DFT results

r2SCAN+U predicts that orthorhombic bismuth nickelate (BiNiO3) in P2_12_12_1, #19 has an E_f of -1.17 eV atom⁻¹.
HSE06 gives calcium metaborate-I (temperature: 300) a phonon thermal conductivity along c at 300 K from Boltzmann transport calculations with the HSE06 hybrid functional of 1.98 W/(m K).
r2SCAN gives cubic Co2VSb in Fm-3m, #225 an E_f of -0.04 eV atom⁻¹.
HSE06 predicts that orthorhombic Pb2ZrO4 in Ccce, #68 has a net magnetization of 0.00 Bohr magnetons per atom.
r2SCAN gives a (017)-oriented surface of orthorhombic Fe5CoB2 in Pmmn, #59 a work function Φ of 4.84 eV.
r2SCAN+U predicts that triclinic Cu8ZnCoTa6O24 in P1, #1 has a mass density of 8.03 g cm⁻³ and a decomposition energy (negative if stable) of 71 meV atom⁻¹.
r2SCAN predicts that La5Ir3 in P4/ncc has an atomic volume of 27.1 A^3/atom.
r2SCAN gives L21 ScPd2Al (spin-orbit: if heavy) a logarithmic moment ω_log of the Eliashberg spectral function at the r2SCAN level, after any spin-orbit correction of 9.8 meV, a clean-limit London penetration depth (r2SCAN, with any spin-orbit correction) of 41 nm, a ξ_clean (r²SCAN, incl. spin-orbit coupling correction, if any) of 784 nm, a relative width of the superconducting gap distribution on the Fermi surface in r2SCAN, with any spin-orbit coupling correction of 102 % and a λ × mean-squared phonon energy of 104 meV².
HSE06 predicts that monoclinic Li6C3Br2 in P2_1/c, #14 has a net magnetization of 0.00 Bohr magnetons per atom.
PET-MAD, in a cluster expansion on structures that the potential relaxed and DFT didn't predicts that trigonal Bi2Mg2Te5 in P-3m1, #164 (pair: Bi Mg) (remark: or higher, for two elements that lie mostly apart) has a complete disordering temperature (MLIP-based cluster expansion) of 4000 K.
r2SCAN+rVV10 gives orthorhombic Na2PdH4 in Cmce, #64 an atomic volume of 11.2 A^3/atom.
r2SCAN gives tetragonal calcium tetraboride (CaB4) in P4/mbm, #127 an rms electron velocity at the Fermi level of 4.73 10⁵ m/s, a plasma energy along the a direction of 2.54 eV, an unscreened plasma frequency along b of 2.54 eV and a plasma frequency ω_p along c of 3.12 eV.